Calculated properties

At the rev-vdW-DF2 on r²SCAN+rVV10 geometries level, the reaction Sr-O + NH3 → Sr-NH2 + H-O of one molecule with one Sr-O bond in amorphous SrTiO3 (at one 2.61 Å bond picked for a low product, with the attacked Sr bonded to 8 O, and the leaving O to 1 Ti and 3 Sr at angles of 87°, 104° and 159° to the bond) (remark: not checked against measurements; a learned potential made the glass; other bonds change too; the search is unsure in glasses with a metal) shows an energy of the molecule beside the bond before it reacts (relative to the free gas and the empty glass) of 0.33 eV.
At the rev-vdW-DF2 level, the band of the C-C stretch of CH3 bonded to C (mixed with the N-C stretch of CH2 bonded to C and N; the lower in wavenumber of 2 such; one mode per cell) at the reacting site after the step O-H* + (O)2Hf(NEtMe)2* → (O)3Hf(NEtMe)* + HNEtMe (earlier: Hf(NEtMe)4 binds at O-H and loses NEtMe as HNEtMe, then the grafted group loses NEtMe as HNEtMe to another O-H) on amorphous SiO2 surface with 4.1 OH groups per nm² (1.5 nm² cell) (remark: one small patch, and a learned potential made the glass; the product may have lower forms) shows a mean length of the stretching bonds of 1.528 Å.
At the r²SCAN on HSE06 geometries level, Ba on Hf's site in monoclinic HfO2 (space group P21/c) (charge -1, spin 1/2, about C1 symmetry, nucleus: O with 1 O at 2.04 Å and 4 Hf at 2.12 to 2.75 Å, with the most spin) (remark: this charge is never the stable one; in a test radical the isotropic part was over 25% off the all-electron value) shows an isotropic ¹⁷O hyperfine coupling a of -109 MHz and an axial ¹⁷O hyperfine coupling b (A∥ = a + 2b) of -83.1 MHz.
At the r²SCAN-D4//ωB97X-D3(BJ) level, the gas-phase ligand-exchange reaction Sc(N(CH3)2)3 + Al(CH3)3 → Sc(N(CH3)2)2(CH3) + Al(N(CH3)2)(CH3)2 (remark: not checked against measurements) shows a reaction enthalpy at 298 K of 16.6 kJ/mol.
According to TASK, N on O's site near the interface of amorphous Al2O3 on amorphous InGa3Zn2O8 (2.5 Å into the amorphous InGa3Zn2O8 from interface 1, at a site bonded to 2 Ga + 2 Zn) (remark: one site in one model; includes a wider rearrangement of the stack; not converged with the cell's size; an unsure charge correction; the same calculation in HSE06 missed its lab check) has an effective correlation energy U (charge +4) of -1.89 eV, an effective correlation energy U (charge +3) of 0.93 eV, an effective correlation energy U (charge +2) of 0.15 eV and an effective correlation energy U (charge +1) of -0.87 eV.
According to CCSD(T)//ωB97X-D3(BJ), the gas-phase dissociative ionization e⁻ + SePhCl → SeCl⁺ + Ph + 2 e⁻ (remark: not checked against measurements) has a thermochemical threshold energy at 0 K of 12.47 eV.
At the DFT-r2SCAN level, an O atom (neighbours Ga at 1.86 Å (which has 4 O), Zn at 2.03 Å (3 O), In at 2.15 Å (6 O), Zn at 2.45 Å (5 O); 3.5 Å from the defect) at an O vacancy with one H 3.7 Å away (charge -1; as H on metal; the missing O was bonded to 2 In and 2 Zn; the metals nearest to the vacant site are Zn at 1.8 Å, In at 2.0 Å, Zn at 2.3 Å, In at 2.7 Å and In at 3.4 Å) in In-Ga-Zn oxide (amorphous, 5:1:6 metal atomic ratio) (remark: such values missed their lab check; a learned potential made the glass; it may ionize in a larger cell; metals trap two of the electrons, and in HSE06 such forms are almost never as stable as charge +1) shows a quadrupole coupling C_Q of ¹⁷O of 4.15 MHz and a field-gradient asymmetry η of 0.73.
According to r²SCAN+rVV10, a loss peak (mostly the O-H stretch of hydrogen-bonded OH bonded to Hf and In) in the infrared difference spectrum (after less before, reacting groups only, field normal to the surface, 20 cm-1 line width) of the step O-H* + O-HfCl3* → (O)2HfCl2* + HCl (earlier: HfCl4 binds at O-H and loses Cl as HCl) on amorphous InGaZnO4 surface with 6.9 OH groups per nm² (1.2 nm² cell) (remark: such values missed their lab check in r2SCAN+rVV10; one small patch, and a learned potential made the glass; the product may have lower forms) has a harmonic wavenumber of 3003 cm-1.
At the B3LYP-D4/C-PCM level, the second transition state in the aqueous cleavage of the Zn-O bond of Zn(OH)(H2O)2-OZn(OH)(H2O)2 (a cluster model of an oxide of In, Ga, Zn or Sn, such as IGZO or ITO) by HF with H3O⁺ (3 further explicit waters, etchant at 1 mol/L, its parts already together, a path on which the metal first binds the new group; at this point: Zn-O breaks) shows a magnitude of the imaginary frequency of 99 cm-1.
According to RPBE on r²SCAN geometries, Sn diffusion via vacancies in molybdenum phosphide (space group P-6m2) (on Mo's site, paired with a vacancy of Mo) (remark: not checked against measurements; a structure wasn't relaxed in its final electronic state; an upper bound; activation energies built on it missed their lab check) has a migration barrier (within the (001) plane) of 3.61 eV, a upper bound on the migration barrier (in all three dimensions) of 4.21 eV and a top of the highest hop in which the guest moves (above the lowest guest-vacancy pair) of 0.64 eV.
According to HSE06 on r²SCAN geometries, an O atom (bonded to 2 Ga and 1 Zn; 2.64 Å from the defect) at an O vacancy holding one H (charge +1; as H on metal; the missing O was bonded to 1 Ga and 3 Zn; nearest metals Ga at 1.8 Å, Zn at 2.1 Å, Zn at 2.4 Å, Zn at 2.5 Å and In at 3.2 Å) in In-Ga-Zn oxide (amorphous, 3:2:1 metal atomic ratio) (remark: such values missed their lab check; a learned potential made the glass) has a quadrupole coupling C_Q of ¹⁷O of 5.53 MHz.
At the HISS level, Te on the O site in bixbyite indium oxide (space group Ia-3) (net spin 1 μB at charge +3 and 0 μB at charge +2, in a metastable form at charge +3) (remark: it has rearranged away from the named sites; one charge is never the lowest (negative U); one vibration describes it poorly; such barriers missed their lab check, and real ones can be far lower) shows a classical capture barrier from the configuration-coordinate curves (electron capture at charge +3) of 0.64 eV and a Marcus capture barrier (electron capture at charge +3) of 0.37 eV.
According to LAK on r²SCAN geometries, an O atom (bonded to 3 In and 1 Ga; 3.65 Å from the defect) at an O vacancy (charge +2; the missing O was bonded to 4 In; nearest metals In at 2.1 Å, In at 2.2 Å, In at 2.5 Å, In at 2.7 Å and In at 3.0 Å) in In-Ga-Zn oxide (amorphous, 10:1:1 metal atomic ratio) (remark: such values missed their lab check; a learned potential made the glass; includes a lasting rearrangement of the glass) has a quadrupole coupling C_Q of ¹⁷O of 1.99 MHz.
According to DFT-HSE06, the In-Pt pair (In_Si–Pt_Si) in diamond cubic silicon (in its lowest form at each charge) (remark: the spin is unsure) has a change in formation energy at a hydrostatic volume change of -1.5% (charge -1, Fermi level at the valence band top) of 84 meV, a change in formation energy at a hydrostatic volume change of +1.5% (charge -1, Fermi level at the valence band top) of -84 meV, a change in formation energy at -2% biaxial strain in the (001) plane in the most favourable orientation (charge -1, Fermi level at the valence band top) of -154 meV, a change in formation energy at +2% biaxial strain in the (001) plane in the most favourable orientation (charge -1, Fermi level at the valence band top) of -472 meV, a change in formation energy at -1% strain under uniaxial stress along [110] in the most favourable orientation (charge -1, Fermi level at the valence band top) of -109 meV and a change in formation energy at +1% strain under uniaxial stress along [110] in the most favourable orientation (charge -1, Fermi level at the valence band top) of -205 meV.
According to DFT-r2SCAN, an O atom (bonded to 2 Ga and 1 Zn; 3.17 Å from the defect) (the higher in coupling of 2 such) at an O vacancy (charge +2; the missing O was bonded to 2 Ga and 1 Zn; nearest metals Ga at 1.9 Å, Zn at 2.0 Å, Ga at 2.7 Å, Ga at 3.3 Å and Zn at 3.4 Å) in amorphous GaZnO_x (Ga/Zn = 1/1) (remark: such values missed their lab check; a learned potential made the glass) has a quadrupole coupling C_Q of ¹⁷O of 5.38 MHz and a field-gradient asymmetry η of 0.86.
At the optB88-vdW//rev-vdW-DF2 level, the dissociation of Ni(CO)4* into Ni(CO)3* and CO* on the Si-terminated NiSi2(111) slab precovered by CO at 5.2 per nm² (1.15 nm² cell) (remark: the same calculation in rev-vdW-DF2 missed its lab check on clean surfaces' barriers; the surface itself rearranges; any barrier to entering the layer is left out) shows an energy of the transition state relative to the gas-phase reactant of -0.16 eV.
At the rev-vdW-DF2 level, the band of the scissor of CH2 bonded to C and three Ru (one mode per cell) at the reacting site before the step ZnEt* → Zn* + Et* (earlier: ZnEt2 dissociates at its bond to Et) on bare Ru(0001) (1.0 nm² cell) (remark: not checked against measurements) shows an infrared intensity (per cell, field normal to the surface) of 0.0 km/mol.
At the DFT-HSE06 level, Re on the Al site in α-alumina (space group R-3c) (charge +1, spin 3/2, about C3 symmetry, nucleus: Al with 6 O at 1.85 to 1.97 Å, 3.3 Å from the atom with the most spin, mean of 3 alike) (remark: the isotropic part lacks core polarization) shows an isotropic ²⁷Al hyperfine coupling a of 5.52 MHz and an axial ²⁷Al hyperfine coupling b (A∥ = a + 2b) of 0.78 MHz.
According to HISS, the divacancy (V_Ge–V_Ge) in diamond-cubic germanium (space group Fd-3m) (net spin 1 μB at charge -1 and 2 μB at charge -2) (remark: the spin is unsure; other motions may carry the capture; the carrier moves to other atoms on the way, and a lower barrier may exist; the carrier changes its orbital on the way; such barriers missed their lab check, and real ones can be far lower) has a Marcus capture barrier (hole capture at charge -2) of 0.50 eV.
At the HSE06 on r²SCAN+rVV10 geometries level, tetragonal (P42/nmc) HfO2 with Ti on 12.5% of the cation sites (clamped to the polar phase's (001) plane at 0% biaxial strain, in its own lowest orientation, one quasi-random Hf28Ti4O64 cell) (remark: not checked against measurements; the tetragonal cell is distorted, and is tetragonal only on average) shows a theoretical band gap (counting any defect levels) of 5.0 eV.
According to rev-vdW-DF2, the inward-diffusion transition state of H at the ferromagnetic Co(0001) surface (the most weakly bound atom of an adsorbed layer of 14.7 H atoms/nm² (7 per cell), with the others left on the surface, between its most stable site on the surface and that up to 2.15 Å deep) (remark: the saddle leads to a state with another adatom moved) has a largest displacement of a host atom (in the cell, from all its H atoms together) of 0.14 Å and a strain energy of the host lattice (in the cell, from all its H atoms together) of 0.29 eV.
According to r²SCAN ΔSCF on r²SCAN+rVV10 geometries, a C atom (bonded to 3 H and B, and to Ni of the surface) of intact adsorbed BMe3 on bare NiSi(010), in the setting Pnma, whose b is the shortest axis (coverage 0.89 per nm²) (remark: its lab check passed, but had no case like this; the thin slab distorts; the surface is metastable, as it has a lower form) has a core-level C 1s binding energy (from the Fermi level, calibrated to one measured line) of 284.07 eV.
According to DFT-HSE06, Ge on Zr's site next to Ti on Zr's site in monoclinic ZrO2 (space group P21/c) (in its lowest form at each charge) (remark: the pair may not be bound; the supercell may bias an open shell's anisotropy; not checked against measurements) has a lowest principal value of the elastic dipole (positive if it expands the crystal) (charge -3, Fermi level at the valence band top) of 4.0 eV, a middle principal value of the elastic dipole (positive if it expands the crystal) (charge -3, Fermi level at the valence band top) of 4.9 eV and a highest principal value of the elastic dipole (positive if it expands the crystal) (charge -3, Fermi level at the valence band top) of 19.2 eV.
At the r²SCAN+rVV10 level, a surface Ta atom (bonded to 5 N, and to O of the adsorbate; 0.6 Å below the adsorbate-free surface's top heavy atom; one of 4 alike) beside intact adsorbed dicobalt hexacarbonyl tert-butylacetylene on clean (100) facet of the cubic polymorph of TaN (distorted structure) (coverage 0.65 per nm²) (remark: the thin slab distorts; the surface is metastable, as it has a lower form; a lower magnetic state wasn't used; partly dissociated, with a bond stretched by over 18%) shows a shortest bond length Ta-N of 2.21 Å, a longest bond length Ta-N of 2.29 Å and a bond length Ta-O (to the adsorbate) of 2.13 Å.
According to rev-vdW-DF2, adsorbed cyclo-CCH2CH2CHCHCHCH2CH on the (100) surface of iridium (remark: this method missed its lab check) has a formation energy (against CH4(g) and H2(g)) of 5.80 eV.
At the LC-ωPBE-D3(BJ)/SMD//B3LYP-D4 level, the aqueous cleavage of the In-O bond of In(OH)2(H2O)-OZn(OH)(H2O)2 (a cluster model of an oxide of In, Ga, Zn or Sn, such as IGZO or ITO) by H2O2 (keeping its O-O bond) (3 further explicit waters, etchant at 1 mol/L, a path on which the metal first binds the new group) (remark: this method missed its lab check; the metal has fewer neighbors than in many solids, so may react far more easily than its film; the metal may hold too few waters; ωB97M-V's barriers on metals are below measured ones; forms with a further bridge, which can be much lower, were left out) shows a log10 of the Eyring rate per bond in s⁻¹ (25 °C, 1 mol/L of etchant) of 6.3.
At the rev-vdW-DF2 level, CH3* on PF3-precovered Mo(110), 3.6 PF3 nm⁻² (1.12 nm² cell) shows a shortest bond from adsorbate C to surface Mo of 2.29 Å and a longest C-H bond length within the adsorbate of 1.13 Å.
At the DFT-HSE06 level, V_O near the a-SiO2/β-Ga2O3(010) interface (0.9 Å into the β-Ga2O3 from interface 1, at a site bonded to 3 Ga) (remark: one site in one model; a metastable level; this method missed its lab check) shows a transition level above valence band of β-Ga2O3 (+2/+1) of 3.09 eV, a transition level below conduction band of β-Ga2O3 (+2/+1) of 1.10 eV, a transition level above valence band of amorphous SiO2 (+2/+1) of 3.62 eV, a transition level below conduction band of amorphous SiO2 (+2/+1) of 3.86 eV, a transition level above valence band of β-Ga2O3 (+1/0) of 2.60 eV and a transition level below conduction band of β-Ga2O3 (+1/0) of 1.59 eV.
According to DFT-r2SCAN, an O atom (bonded to 4 Zn; 3.74 Å from the defect) at an O vacancy (charge +2; the missing O was bonded to 4 Zn; nearest metals Zn at 1.6 Å, Zn at 1.9 Å, Zn at 2.2 Å, Zn at 2.5 Å and Zn at 3.1 Å) in amorphous GaZnO_x (Ga/Zn = 1/5) (remark: not checked against measurements; a learned potential made the glass; includes a lasting rearrangement of the glass; without the cell's charged background, about 0.2 eV higher per unit of positive charge; with the core hole its sign may differ) has an initial-state O 1s binding-energy shift (relative to its element's mean in the defect-free film) of -0.22 eV and an initial-state O 1s binding-energy shift (relative to the same atom without the defect) of -0.29 eV.
According to ωB97M-V/SMD//B3LYP-D4, the cleavage of the Si–N bond by aqueous OH⁻ in the SiF3-NHCH3 cluster model of SiCN (3 further explicit waters, etchant at 1 mol/L, an alternative to the lowest path found, associative path) (remark: this method missed its lab check; ωB97M-V's Si-N barriers are far below those from measured etch rates) has a Gibbs energy barrier at 25 °C (largest rise from the reactants or any minimum reached first) of 40.5 kJ/mol.
According to r²SCAN ΔSCF on r²SCAN+rVV10 geometries, a surface N atom (bonded to 3 Ga, and to Ga of the adsorbate; 1.7 Å below the adsorbate-free surface's top heavy atom) beside the adsorbed product of the step N-H* + GaMe3 → N-GaMe2* + CH4 on (10-10) surface of GaN with one NH2 group bound to each outermost gallium atom and one hydrogen atom to each outermost nitrogen atom (coverage 1.01 per nm²) (remark: its lab check passed, but had no case like this; the product may have lower forms) has a core-level N 1s binding energy (from the vacuum level of the adsorbate-free surface, calibrated to one measured line) of 401.09 eV, a core-level N 1s binding-energy shift (relative to the substrate's own line) of 0.02 eV, an initial-state part of the N 1s shift (relative to the substrate's own line) of -0.03 eV and a final-state (screening) part of the N 1s shift (relative to the substrate's own line) of 0.05 eV.
At the PBEsol (partly with r²SCAN force constants) + T-matrix and Boltzmann transport level, Rh on the Si site in beta-silicon nitride (charge +1, no free-carrier scattering, averaged over directions) (remark: the same calculation in r2SCAN missed its lab check on dopants that give free carriers; the defect's scattering is probably a little low; may not be converged in the phonon mesh; this method makes the pure crystal's conductivity far too high) shows a lattice thermal conductivity at 300 K (1e17 defects/cm³) of 162 W/(m K), a lattice thermal conductivity at 300 K (1e18 defects/cm³) of 154 W/(m K), a lattice thermal conductivity at 300 K (1e19 defects/cm³) of 116 W/(m K) and a lattice thermal conductivity at 300 K (1e20 defects/cm³) of 52.2 W/(m K).